Mn₅Y₂B₄ (Fmmm, no. 69) by DFT-r2SCAN -> colour CIELAB (L*) 73, colour CIELAB (a*) 0.00, colour CIELAB (b*) 2, colour CIELAB (C*) 2